| crystal | space group | system | functional | remark | result |
|---|---|---|---|---|---|
| ilmenite-type CdO3Sn | - | - | PBEsol | doubtful | mean clamped-ion dielectric constant 5.000; long-wavelength refractive index n∞ averaged over polarisation directions 2.236 |
| tetragonal Al4As2PSb | P-42m, tetragonal | +1.2% [110] uniaxial strain | GFN1-xTB (tight binding) | - | atomic volume 22.4 Å³/atom |